According to scalar-relativistic CCSD(T), an isolated system of one neutral platinum atom and one neutral gold atom (collision: head-on, energy: CM frame, electronic state: lowest found) (remark: not checked against measurements; lacks spin-orbit coupling, which matters here) has a distance of closest approach at 1 eV of 1.994 Å, a distance of closest approach at 3 eV of 1.910 Å, a distance of closest approach at 10 eV of 1.747 Å, a distance of closest approach at 30 eV of 1.539 Å and a distance of closest approach at 100 eV of 1.277 Å. At the scalar-relativistic CCSD(T) level, an isolated system of one neutral lithium atom and one neutral vanadium atom (collision: head-on, energy: CM frame, electronic state: lowest found) (remark: not checked against measurements; less sure, as one determinant describes the pair poorly) shows a distance of closest approach at 1 eV of 1.686 Å. According to scalar-relativistic LDA, the F + F system (two neutral atoms in free space) (collision: head-on, energy: CM frame, electronic state: lowest found) (remark: not checked against measurements) has a distance of closest approach at 1 eV of 1.057 Å, a distance of closest approach at 3 eV of 1.012 Å, a distance of closest approach at 10 eV of 0.914 Å, a distance of closest approach at 30 eV of 0.781 Å, a distance of closest approach at 100 eV of 0.609 Å and a distance of closest approach at 300 eV of 0.4461 Å. According to scalar-relativistic LDA, an isolated system of one neutral carbon atom and one neutral antimony atom (collision: head-on, energy: CM frame, electronic state: lowest found) (remark: not checked against measurements) has a distance of closest approach at 1 eV of 1.442 Å, a distance of closest approach at 3 eV of 1.396 Å, a distance of closest approach at 10 eV of 1.285 Å, a distance of closest approach at 30 eV of 1.112 Å, a distance of closest approach at 100 eV of 0.861 Å and a distance of closest approach at 300 eV of 0.639 Å. At the scalar-relativistic LDA level, an isolated system of one neutral yttrium atom and one neutral indium atom (collision: head-on, energy: CM frame, electronic state: lowest found) (remark: not checked against measurements) shows a distance of closest approach at 1000 eV of 0.690 Å and a distance of closest approach at 3000 eV of 0.4863 Å. At the scalar-relativistic CCSD(T) level, an isolated system of one neutral chlorine atom and one neutral palladium atom (collision: head-on, energy: CM frame, electronic state: lowest found) (remark: not checked against measurements) shows a distance of closest approach at 1000 eV of 0.562 Å and a distance of closest approach at 3000 eV of 0.3838 Å. According to scalar-relativistic Hartree-Fock, an isolated pair of neutral Ru and Lu atoms (lowest electronic state found, head-on collision, by centre-of-mass energy) (remark: not checked against measurements) has a distance of closest approach at 3 eV of 1.873 Å, a distance of closest approach at 10 eV of 1.616 Å, a distance of closest approach at 30 eV of 1.394 Å, a distance of closest approach at 100 eV of 1.149 Å, a distance of closest approach at 300 eV of 0.931 Å and a distance of closest approach at 1000 eV of 0.706 Å. According to scalar-relativistic MP2, an isolated system of one neutral yttrium atom and one neutral thallium atom (collision: head-on, energy: CM frame, electronic state: lowest found) (remark: not checked against measurements; lacks spin-orbit coupling, which matters here; less sure, as one determinant describes the pair poorly) has a distance of closest approach at 1 eV of 2.307 Å and a distance of closest approach at 3 eV of 2.135 Å.